First-principles data

polar orthorhombic (Pca21) HfO2 with Fe on 18.8% of the cation sites and compensating vacancies on 4.69% of the O sites, stress-free, one quasi-random Hf26Fe6O61 cell
functional: r²SCAN
mean static permittivity (at fixed strain): 24.1
static permittivity along the long axis a (at fixed strain): 20.1
static permittivity along b (at fixed strain): 25.0
static permittivity along the polar axis c (at fixed strain): 27.2

polar orthorhombic (Pca21) Hf0.5Zr0.5O2 with N on 1.56% of the anion sites and F on 1.56% of the anion sites, 0 GPa, Hf16Zr16O62NF quasirandom supercell, single configuration
functional: HSE
mean static permittivity (at fixed strain): 22.4
static permittivity along the long axis a (at fixed strain): 19.6
static permittivity along b (at fixed strain): 23.9
static permittivity along the polar axis c (at fixed strain): 23.8

monoclinic (P21/c) HfO2 with Ce on 6.25% of the cation sites, with the dopants filling adjacent cation planes in turn, normal to the polar phase's b axis, stress-free, Hf30Ce2O64 cell
functional: HSE
mean static permittivity (at fixed strain): 17.8
lowest principal static permittivity (at fixed strain): 15.1
middle principal static permittivity (at fixed strain): 18.3
highest principal static permittivity (at fixed strain): 20.1

rock-salt MgO with 2 Be for Mg in 16 formula units, one quasi-random cell, (111) film at 0% biaxial strain, space group Cm, pseudocubic axes a ≤ b ≤ c, single domain at 0 K and fixed strain
functional: r2SCAN+rVV10 with PBEsol's Born charges and ε∞
remark: this method missed its lab check; r2SCAN+rVV10 misses the rise in permittivity seen in real (Be,Mg)O films
mean static permittivity: 9.70
static permittivity normal to the film: 9.50
static permittivity along a: 9.44
static permittivity along b: 9.44
static permittivity along c: 10.2

Ce:HfO2 (monoclinic P21/c, 12.5% cation substitution, adjacent cation planes ⊥ polar-phase a axis filled in sequence), fully relaxed Hf28Ce4O64 supercell
functional: r²SCAN
mean static permittivity (at fixed strain): 19.5
lowest principal static permittivity (at fixed strain): 16.3
middle principal static permittivity (at fixed strain): 20.1
highest principal static permittivity (at fixed strain): 22.1

tetragonal (P42/nmc) Hf0.5Zr0.5O2 with Y on 6.25% of the cation sites and Ta on 6.25% of the cation sites, clamped to the polar phase's (001) plane at -2% biaxial strain, in its own lowest orientation, one quasi-random Hf14Zr14Y2Ta2O64 cell
functional: r2SCAN+rVV10
remark: this method missed its lab check; functionals disagree widely
mean static permittivity (at fixed strain): 53.3
static permittivity normal to the film (at fixed strain, with its fourfold axis along the film's normal): 21.4
lowest principal static permittivity (at fixed strain): 21.1
middle principal static permittivity (at fixed strain): 61.6
highest principal static permittivity (at fixed strain): 77.2

t-Hf0.5Zr0.5O2:Ga (P42/nmc) with 12.5% Ga on the cation sublattice and 3.12% charge-compensating V_O on the O sublattice, in-plane cell vectors of the polar phase's (001) plane scaled by 0% biaxial strain, own orientation of lowest energy, one special quasi-random Hf14Zr14Ga4O62 cell
functional: DFT-LDA
remark: the same calculation in r2SCAN+rVV10 missed its lab check; the tetragonal cell is distorted, and is tetragonal only on average
mean static permittivity (at fixed strain): 34.2
static permittivity normal to the film (at fixed strain, with its fourfold axis in the film's plane): 30.5
lowest principal static permittivity (at fixed strain): 21.1
middle principal static permittivity (at fixed strain): 28.4
highest principal static permittivity (at fixed strain): 53.2

O-deficient, Al-doped monoclinic HfO2 (P21/c), 6.25% of cation sites holding Al and 1.56% of O sites empty for charge neutrality, in-plane cell vectors of the polar phase's (001) plane scaled by +2% biaxial strain, own orientation of lowest energy, one special quasi-random Hf30Al2O63 cell
functional: GGA-PBEsol
remark: not checked against measurements
mean static permittivity (at fixed strain): 17.9
static permittivity normal to the film (at fixed strain, with its long axis in the film's plane and its twofold axis in the film's plane): 20.2
mean optical permittivity: 4.82
lowest principal static permittivity (at fixed strain): 15.2
middle principal static permittivity (at fixed strain): 18.1
highest principal static permittivity (at fixed strain): 20.4

O-deficient, La-doped monoclinic HfO2 (P21/c), 6.25% of cation sites holding La and 1.56% of O sites empty for charge neutrality, in-plane cell vectors of the polar phase's (111) plane scaled by +2% biaxial strain, own orientation of lowest energy, one special quasi-random Hf30La2O63 cell
functional: DFT-LDA
remark: not checked against measurements
mean static permittivity (at fixed strain): 19.1
static permittivity normal to the film (at fixed strain, with its long axis at about 55° to the film's normal, its twofold axis at about 55° to the film's normal and the normal within its obtuse angle): 19.6
mean optical permittivity: 5.12
lowest principal static permittivity (at fixed strain): 16.3
middle principal static permittivity (at fixed strain): 19.9
highest principal static permittivity (at fixed strain): 21.1

t-Hf0.5Zr0.5O2:Al (P42/nmc) with 6.25% Al on the cation sublattice and 1.56% charge-compensating V_O on the O sublattice, in-plane cell vectors of the polar phase's (001) plane scaled by -1% biaxial strain, own orientation of lowest energy, one special quasi-random Hf15Zr15Al2O63 cell
functional: DFT-LDA
remark: the same calculation in r2SCAN+rVV10 missed its lab check; functionals disagree widely
mean static permittivity (at fixed strain): 38.9
static permittivity normal to the film (at fixed strain, with its fourfold axis in the film's plane): 49.9
lowest principal static permittivity (at fixed strain): 19.5
middle principal static permittivity (at fixed strain): 45.9
highest principal static permittivity (at fixed strain): 51.3

t-phase (P42/nmc) ZrO2 with Y dopants on 6.25% of cation sites and both compensating (1.56%) and uncompensated (1.56%) vacancies on the O sublattice, 0 GPa, Zr30Y2O62 quasirandom supercell, single configuration
functional: DFT-LDA
remark: the same calculation in r2SCAN+rVV10 missed its lab check
mean static permittivity (at fixed strain): 35.2
lowest principal static permittivity (at fixed strain): 24.1
middle principal static permittivity (at fixed strain): 38.5
highest principal static permittivity (at fixed strain): 43.2

Si-substituted HfO2 with the tetragonal P42/nmc structure and an Si cation fraction of 6.25%, in-plane cell vectors of the polar phase's (111) plane scaled by -3% biaxial strain, own orientation of lowest energy, one special quasi-random Hf30Si2O64 cell
functional: r2SCAN+rVV10
remark: this method missed its lab check; the tetragonal cell is distorted, and is tetragonal only on average
mean static permittivity (at fixed strain): 21.3
static permittivity normal to the film (at fixed strain, with its fourfold axis at about 55° to the film's normal): 19.3
lowest principal static permittivity (at fixed strain): 17.2
middle principal static permittivity (at fixed strain): 19.6
highest principal static permittivity (at fixed strain): 27.0

Al-doped rutile TiO2 with 2 Al replacing Ti and 1 O vacancy per 16 formula units, film orientation: (001), biaxial strain: -1%, space group: Cm, configuration: lowest in energy found, axes: ideal rutile with a ≤ b, conditions: single domain, 0 K, fixed strain
functional: GGA-PBEsol
remark: the same calculation in r2SCAN+rVV10 missed its lab check; the rutile cell can't hold a distortion that may lower it; a very soft mode makes the permittivity uncertain normal to the film; functionals disagree on whether it's polar; the cell is polar, so this may be a frozen ferroelectric's response; undoped rutile TiO2 comes out much too soft
mean static permittivity: 311
static permittivity normal to the film: 740
static permittivity along a: 98.9
static permittivity along b: 98.9
static permittivity along c: 740

perovskite LaLuO3, (001) film at +3% biaxial strain, space group P21/m, pseudocubic axes a ≤ b, single domain at 0 K and fixed strain
functional: GGA-PBEsol
remark: not checked against measurements
mean static permittivity: 37.3
static permittivity normal to the film: 25.8
static permittivity along a: 39.9
static permittivity along b: 46.3
static permittivity along c: 25.7

Pca2_1 ZrO2:(La,Ti) with 6.25% La and 3.12% Ti on the cation sublattice and 1.56% charge-compensating V_O on the O sublattice, 0 GPa, Zr29La2TiO63 quasirandom supercell, single configuration
functional: GGA-PBEsol
mean static permittivity (at fixed strain): 28.9
static permittivity along the long axis a (at fixed strain): 24.3
static permittivity along b (at fixed strain): 30.6
static permittivity along the polar axis c (at fixed strain): 31.7

O-deficient, La-doped monoclinic Hf0.5Zr0.5O2 (P21/c), 12.5% of cation sites holding La and 3.12% of O sites empty for charge neutrality, in-plane cell vectors of the polar phase's (001) plane scaled by +2% biaxial strain, own orientation of lowest energy, one special quasi-random Hf14Zr14La4O62 cell
functional: r²SCAN
remark: not checked against measurements
mean static permittivity (at fixed strain): 20.4
static permittivity normal to the film (at fixed strain, with its long axis in the film's plane and its twofold axis in the film's plane): 22.7
mean optical permittivity: 4.61
lowest principal static permittivity (at fixed strain): 17.7
middle principal static permittivity (at fixed strain): 20.7
highest principal static permittivity (at fixed strain): 22.8

monoclinic (P21/c) ZrO2 with Gd on 3.12% of the cation sites and Ta on 3.12% of the cation sites, stress-free, one quasi-random Zr30GdTaO64 cell
functional: GGA-PBEsol
mean static permittivity (at fixed strain): 20.9
lowest principal static permittivity (at fixed strain): 17.0
middle principal static permittivity (at fixed strain): 21.8
highest principal static permittivity (at fixed strain): 23.9

t-phase ZrO2 (space group P42/nmc) with 6.25 cation% Sc and 3.12 cation% Mo, 0 GPa, Zr29Sc2MoO64 quasirandom supercell, single configuration
functional: DFT-LDA
remark: the same calculation in r2SCAN+rVV10 missed its lab check
mean static permittivity (at fixed strain): 37.7
lowest principal static permittivity (at fixed strain): 22.5
middle principal static permittivity (at fixed strain): 44.6
highest principal static permittivity (at fixed strain): 46.0

monoclinic (P21/c) Hf0.5Zr0.5O2 with Ce on 6.25% of the cation sites, clamped to the polar phase's (001) plane at -1% biaxial strain, in its own lowest orientation, one quasi-random Hf15Zr15Ce2O64 cell
functional: GGA-PBEsol
remark: not checked against measurements
mean static permittivity (at fixed strain): 19.8
static permittivity normal to the film (at fixed strain, with its long axis along the film's normal and its twofold axis in the film's plane): 16.8
mean optical permittivity: 5.30
lowest principal static permittivity (at fixed strain): 16.5
middle principal static permittivity (at fixed strain): 20.8
highest principal static permittivity (at fixed strain): 22.0

O-deficient, Er-doped monoclinic ZrO2 (P21/c), 6.25% of cation sites holding Er and 1.56% of O sites empty for charge neutrality, in-plane cell vectors of the polar phase's (001) plane scaled by -2% biaxial strain, own orientation of lowest energy, one special quasi-random Zr30Er2O63 cell
functional: r2SCAN+rVV10
remark: not checked against measurements
mean static permittivity (at fixed strain): 18.4
static permittivity normal to the film (at fixed strain, with its long axis along the film's normal and its twofold axis in the film's plane): 16.0
mean optical permittivity: 4.83
lowest principal static permittivity (at fixed strain): 15.8
middle principal static permittivity (at fixed strain): 19.2
highest principal static permittivity (at fixed strain): 20.1

t-ZrO2:Ba (P42/nmc) with 3.12% Ba on the cation sublattice and 1.56% charge-compensating V_O on the O sublattice, in-plane cell vectors of the polar phase's (001) plane scaled by -2% biaxial strain, own orientation of lowest energy, one special quasi-random Zr31BaO63 cell
functional: GGA-PBEsol
remark: the same calculation in r2SCAN+rVV10 missed its lab check
mean static permittivity (at fixed strain): 51.9
static permittivity normal to the film (at fixed strain, with its fourfold axis along the film's normal): 22.8
lowest principal static permittivity (at fixed strain): 22.6
middle principal static permittivity (at fixed strain): 60.0
highest principal static permittivity (at fixed strain): 73.0

O-deficient, Sc-doped monoclinic Hf0.5Zr0.5O2 (P21/c), 6.25% of cation sites holding Sc and 1.56% of O sites empty for charge neutrality, in-plane cell vectors of the polar phase's (001) plane scaled by -3% biaxial strain, own orientation of lowest energy, one special quasi-random Hf15Zr15Sc2O63 cell
functional: GGA-PBEsol
remark: not checked against measurements
mean static permittivity (at fixed strain): 18.0
static permittivity normal to the film (at fixed strain, with its long axis along the film's normal and its twofold axis in the film's plane): 15.7
mean optical permittivity: 5.14
lowest principal static permittivity (at fixed strain): 15.4
middle principal static permittivity (at fixed strain): 18.8
highest principal static permittivity (at fixed strain): 19.7

monoclinic (P21/c) ZrO2 with Ag on 6.25% of the cation sites and compensating vacancies on 4.69% of the O sites, stress-free, one quasi-random Zr30Ag2O61 cell
functional: r²SCAN
mean static permittivity (at fixed strain): 19.5
lowest principal static permittivity (at fixed strain): 16.7
middle principal static permittivity (at fixed strain): 20.5
highest principal static permittivity (at fixed strain): 21.3

rock-salt phase of MgO, (001) film clamped to the lattice of VN, space group I4/mmm, pseudocubic axes a ≤ b, single domain at 0 K and fixed strain
functional: DFT-LDA
remark: not checked against measurements; r2SCAN+rVV10 misses the rise in permittivity seen in real (Be,Mg)O films
mean static permittivity: 9.17
static permittivity normal to the film: 13.0
static permittivity along a: 7.23
static permittivity along b: 7.23
static permittivity along c: 13.0

tetragonal (P42/nmc) ZrO2 with Ge on 3.12% of the cation sites and uncompensated vacancies on 3.12% of the O sites, stress-free, one quasi-random Zr31GeO62 cell
functional: GGA-PBEsol
remark: the same calculation in r2SCAN+rVV10 missed its lab check
mean static permittivity (at fixed strain): 48.2
lowest principal static permittivity (at fixed strain): 21.7
middle principal static permittivity (at fixed strain): 58.9
highest principal static permittivity (at fixed strain): 63.9

P21/c HfO2 doped with 75% Zr on cation sites, the dopants filling adjacent cation planes in turn perpendicular to the b axis of the polar phase, fully relaxed Zr24Hf8O64 supercell
functional: r2SCAN+rVV10
mean static permittivity (at fixed strain): 19.1
lowest principal static permittivity (at fixed strain): 15.6
middle principal static permittivity (at fixed strain): 20.0
highest principal static permittivity (at fixed strain): 21.8

aluminum–germanium co-doped tetragonal Hf0.5Zr0.5O2 (P42/nmc), on 6.25% and 3.12% of cation sites respectively, with 1.56% of O sites vacant as compensation, 0 GPa, Zr15Hf14Al2GeO63 quasirandom supercell, single configuration
functional: r2SCAN+rVV10
remark: this method missed its lab check; the tetragonal cell is distorted, and is tetragonal only on average
mean static permittivity (at fixed strain): 28.2
lowest principal static permittivity (at fixed strain): 19.7
middle principal static permittivity (at fixed strain): 31.9
highest principal static permittivity (at fixed strain): 33.0

rutile phase of TiO2, single-domain (111) film, -0.5% epitaxial strain, C2/m phase, parent rutile axes a ≤ b, T = 0 K, fixed strain
functional: DFT-LDA
remark: the same calculation in r2SCAN+rVV10 missed its lab check; functionals disagree over twofold along one direction; undoped rutile TiO2 comes out much too soft
mean static permittivity: 211
static permittivity normal to the film: 268
static permittivity along a: 176
static permittivity along b: 176
static permittivity along c: 281

(Sc, Nb) co-doped monoclinic ZrO2 (P21/c) with 6.25% Sc and 6.25% Nb on the cation sites, 0 GPa, Zr28Sc2Nb2O64 quasirandom supercell, single configuration
functional: DFT-LDA
mean static permittivity (at fixed strain): 20.2
lowest principal static permittivity (at fixed strain): 16.3
middle principal static permittivity (at fixed strain): 21.2
highest principal static permittivity (at fixed strain): 23.1

tetragonal (P42/nmc) ZrO2, clamped to the polar phase's (111) plane at -1% biaxial strain, in its own lowest orientation
functional: GGA-PBEsol
remark: the same calculation in r2SCAN+rVV10 missed its lab check
mean static permittivity (at fixed strain): 52.5
static permittivity normal to the film (at fixed strain, with its fourfold axis at about 55° to the film's normal): 65.9
lowest principal static permittivity (at fixed strain): 19.5
middle principal static permittivity (at fixed strain): 50.7
highest principal static permittivity (at fixed strain): 87.3

O-deficient, Mg-doped monoclinic ZrO2 (P21/c), 3.12% of cation sites holding Mg and 1.56% of O sites empty for charge neutrality, 0 GPa, Zr31MgO63 quasirandom supercell, single configuration
functional: r2SCAN+rVV10
mean static permittivity (at fixed strain): 19.2
lowest principal static permittivity (at fixed strain): 16.1
middle principal static permittivity (at fixed strain): 20.1
highest principal static permittivity (at fixed strain): 21.4

a (001) superlattice of anatase TiO2 and HfO2, 3 and 1 cation planes in turn, stress-free, space group C2, the ideal anatase cell's axes a ≤ b, single domain at 0 K and fixed strain
functional: GGA-PBEsol
remark: the same calculation in r2SCAN+rVV10 missed its lab check; functionals disagree on whether it's polar; the cell is polar, so this may be a frozen ferroelectric's response
mean static permittivity: 52.9
static permittivity normal to the layers: 23.6
static permittivity along a: 67.5
static permittivity along b: 67.5
static permittivity along c: 23.6